* Ba₂ScAsO₆ (Fm3̄m): PBEsol shear modulus (Hill average) 104.2 GPa, Young's modulus (Hill average) 256.7 GPa, elastic constant C11 278.8 GPa, elastic constant C12 100.2 GPa, elastic constant C44 115.5 GPa, Poisson's ratio (Hill average) 0.232
* Si-III, under 4 GPa pressure: WC lowest optical phonon at the zone centre (negative if imaginary) 137.0 cm⁻¹
* SrPAs (Cmcm): PBEsol formation energy -0.60 eV/atom
* Sn₃Si₂Ge (Cm): PBEsol (remark: doubtful: it relaxed to a cell whose proportions differ from the given one's by over 8%) computed band gap 0.17 eV
* HgSiS (Pmn2₁): SCAN+rVV10 computed band gap 0.00 eV
* CuGaCl₄ (I4̄), -1% (001) biaxial strain: PBEsol computed smallest direct gap 2.055 eV
* La3CuGe3 (Imm2), -3% biaxial strain in the (001) plane: r²SCAN (remark: without LO-TO splitting) highest zone-center phonon frequency 246 cm-1
* PbTe₂ (Pa3̄): r²SCAN lowest optical phonon at the zone centre (negative if imaginary) 18.31 cm⁻¹
* BAl₂P₃ (Immm): HSE06 computed band gap 0.00 eV
* SiSbSe₃ (R3̄): optB88-vdW mean electron effective mass 0.13 m_e
* ZrRuN (P4/nmm): BLYP density of states within about 0.2 eV of the Fermi level 0.796 states/eV per atom
* CuIn2AsSe2 (I-4m2), +1.5% biaxial strain in the (001) plane: r²SCAN volume 26.2 Å³/atom
* ZrSi₂O₆ (P3̄1m): LDA elastic Debye temperature 874.6 K
* Y₄SiSeS₂ (P2/m): r²SCAN lattice constant a 6.923 Å, lattice constant b 4.015 Å, lattice constant c 7.003 Å, density 4.765 g/cm³, mean distance to the nearest neighbour 2.813 Å, β of the conventional cell 109.4 °
* MgTiGa₂ (P4/mmm): HSE06 elastic Debye temperature 463.3 K
* TaNb₂C₂ (R3̄m): PBEsol phonon-limited resistivity at 300 K 15.8 μΩ cm